First-principles data

scalar-relativistic r2SCAN predicts that the isolated neutral Xe–Xe diatomic system (lowest electronic state found, relative to the separated-atom limit) (remark: this method missed its lab check on noble gases' repulsion below 80 eV) has a pair potential V(r) at r = 1.4 Å of 93.33 eV, a pair potential V(r) at r = 1.5 Å of 69.11 eV, a pair potential V(r) at r = 1.6 Å of 51.95 eV, a pair potential V(r) at r = 1.8 Å of 30.19 eV, a pair potential V(r) at r = 2 Å of 17.60 eV and a pair potential V(r) at r = 2.2 Å of 10.21 eV. scalar-relativistic LDA predicts that the Rb + La system (two neutral atoms in free space) (lowest electronic state found, relative to the separated-atom limit) (remark: not checked against measurements) has a pair potential V(r) at r = 0.35 Å of 8078.2 eV, a pair potential V(r) at r = 0.4 Å of 5515.7 eV, a pair potential V(r) at r = 0.45 Å of 3927.8 eV, a pair potential V(r) at r = 0.5 Å of 2901.3 eV, a pair potential V(r) at r = 0.6 Å of 1679.9 eV and a pair potential V(r) at r = 0.7 Å of 986.1 eV. scalar-relativistic ωB97M-V gives the O + Au system (two neutral atoms in free space) (lowest electronic state found, relative to the separated-atom limit) (remark: not checked against measurements) a pair potential V(r) at r = 1.8 Å of -1.987 eV. scalar-relativistic LDA gives the Sr + Pt system (two neutral atoms in free space) (lowest electronic state found, relative to the separated-atom limit) (remark: not checked against measurements; lacks spin-orbit coupling, which matters here) a pair potential V(r) at r = 1.1 Å of 143.8 eV, a pair potential V(r) at r = 1.2 Å of 88.76 eV, a pair potential V(r) at r = 1.3 Å of 54.32 eV, a pair potential V(r) at r = 1.4 Å of 32.41 eV, a pair potential V(r) at r = 1.5 Å of 18.40 eV and a pair potential V(r) at r = 1.6 Å of 9.440 eV. scalar-relativistic CCSD(T) gives an isolated pair of neutral Na and Fe atoms (lowest electronic state found, relative to the separate atoms) (remark: not checked against measurements) a pair potential V(r) at r = 1.6 Å of 4.290 eV, a pair potential V(r) at r = 1.8 Å of 1.963 eV, a pair potential V(r) at r = 2 Å of 0.795 eV, a pair potential V(r) at r = 2.2 Å of 0.196 eV and a pair potential V(r) at r = 2.4 Å of -0.077 eV. scalar-relativistic MP2 predicts that an isolated pair of neutral Rh atoms (lowest electronic state found, relative to the separate atoms) (remark: not checked against measurements) has a pair potential V(r) at r = 0.4 Å of 5561.0 eV, a pair potential V(r) at r = 0.45 Å of 3950.5 eV, a pair potential V(r) at r = 0.5 Å of 2903.4 eV, a pair potential V(r) at r = 0.6 Å of 1656.0 eV, a pair potential V(r) at r = 0.8 Å of 550.0 eV and a pair potential V(r) at r = 0.9 Å of 320.6 eV. scalar-relativistic MP2 gives the Al + P system (two neutral atoms in free space) (lowest electronic state found, relative to the separated-atom limit) (remark: not checked against measurements) a pair potential V(r) at r = 0.4 Å of 952.7 eV, a pair potential V(r) at r = 0.45 Å of 736.7 eV, a pair potential V(r) at r = 0.5 Å of 549.8 eV, a pair potential V(r) at r = 0.6 Å of 308.1 eV, a pair potential V(r) at r = 0.7 Å of 182.9 eV and a pair potential V(r) at r = 0.8 Å of 114.9 eV. scalar-relativistic LDA predicts that the Cd + W system (two neutral atoms in free space) (lowest electronic state found, relative to the separated-atom limit) (remark: not checked against measurements; lacks spin-orbit coupling, which matters here) has a pair potential V(r) at r = 1.1 Å of 164.6 eV, a pair potential V(r) at r = 1.2 Å of 106.6 eV, a pair potential V(r) at r = 1.3 Å of 69.75 eV, a pair potential V(r) at r = 1.4 Å of 46.14 eV, a pair potential V(r) at r = 1.5 Å of 30.72 eV and a pair potential V(r) at r = 1.6 Å of 20.30 eV. scalar-relativistic r2SCAN gives the Cd + I system (two neutral atoms in free space) (lowest electronic state found, relative to the separated-atom limit) (remark: not checked against measurements) a pair potential V(r) at r = 0.8 Å of 721.8 eV, a pair potential V(r) at r = 0.9 Å of 461.7 eV, a pair potential V(r) at r = 1 Å of 293.0 eV, a pair potential V(r) at r = 1.1 Å of 186.5 eV, a pair potential V(r) at r = 1.2 Å of 120.0 eV and a pair potential V(r) at r = 1.3 Å of 78.11 eV. scalar-relativistic MP2 gives the Fe + W system (two neutral atoms in free space) (lowest electronic state found, relative to the separated-atom limit) (remark: not checked against measurements; lacks spin-orbit coupling, which matters here; far from CCSD(T), as second order isn't enough) a pair potential V(r) at r = 1.2 Å of 34.21 eV, a pair potential V(r) at r = 1.3 Å of 14.58 eV, a pair potential V(r) at r = 1.4 Å of 2.996 eV and a pair potential V(r) at r = 1.8 Å of -3.474 eV. scalar-relativistic r2SCAN predicts that the Ar + Fe system (two neutral atoms in free space) (lowest electronic state found, relative to the separated-atom limit) (remark: not checked against measurements) has a pair potential V(r) at r = 1.8 Å of 2.627 eV, a pair potential V(r) at r = 2 Å of 1.162 eV, a pair potential V(r) at r = 2.2 Å of 0.549 eV, a pair potential V(r) at r = 2.4 Å of 0.282 eV, a pair potential V(r) at r = 2.6 Å of 0.155 eV and a pair potential V(r) at r = 2.8 Å of 0.087 eV. scalar-relativistic PBE0 predicts that an isolated pair of neutral He and I atoms (lowest electronic state found, relative to the separate atoms) (remark: not checked against measurements) has a pair potential V(r) at r = 2.4 Å of 0.223 eV, a pair potential V(r) at r = 2.6 Å of 0.106 eV, a pair potential V(r) at r = 2.8 Å of 0.047 eV and a pair potential V(r) at r = 3 Å of 0.018 eV. scalar-relativistic ωB97M-V predicts that the Sc + In system (two neutral atoms in free space) (lowest electronic state found, relative to the separated-atom limit) (remark: not checked against measurements; the basis may hold a barely bound electron too tightly) has a pair potential V(r) at r = 0.25 Å of 10575.9 eV. scalar-relativistic LDA gives an isolated pair of neutral Li and Ba atoms (lowest electronic state found, relative to the separate atoms) (remark: not checked against measurements) a pair potential V(r) at r = 2.4 Å of 0.568 eV, a pair potential V(r) at r = 2.6 Å of 0.184 eV, a pair potential V(r) at r = 2.8 Å of -0.047 eV and a pair potential V(r) at r = 3 Å of -0.287 eV. scalar-relativistic CCSD(T) gives the Na + K system (two neutral atoms in free space) (lowest electronic state found, relative to the separated-atom limit) (remark: not checked against measurements) a pair potential V(r) at r = 0.125 Å of 10552.2 eV, a pair potential V(r) at r = 0.15 Å of 7733.5 eV, a pair potential V(r) at r = 0.2 Å of 4492.1 eV, a pair potential V(r) at r = 0.25 Å of 2819.7 eV, a pair potential V(r) at r = 0.3 Å of 1895.0 eV and a pair potential V(r) at r = 0.35 Å of 1351.6 eV. scalar-relativistic r2SCAN predicts that an isolated pair of neutral O and Kr atoms (lowest electronic state found, relative to the separate atoms) (remark: not checked against measurements) has a pair potential V(r) at r = 1.6 Å of 1.794 eV, a pair potential V(r) at r = 1.8 Å of 1.205 eV, a pair potential V(r) at r = 2 Å of 1.010 eV, a pair potential V(r) at r = 2.2 Å of 0.421 eV, a pair potential V(r) at r = 2.4 Å of 0.150 eV and a pair potential V(r) at r = 2.6 Å of 0.034 eV.